r²SCAN+D3(BJ) run on O2 Pd1 Ra1 (Cmcm), Se(O) defect, 1 out of 16 finished: calculated largest gap near E_F = 0.976 eV, calculated HOMO-LUMO energy gap ΔE_HL = 0.976 eV
HSE run on orthorhombic perovskite calcium titanium oxide, S(O) defect (5-fold site), 1 out of 24 finished: calculated largest gap near E_F = 3.469 eV, calculated HOMO-LUMO energy gap ΔE_HL = 3.469 eV; vs observed: undoped CaTiO3 (Pnma): band gap 3.4 eV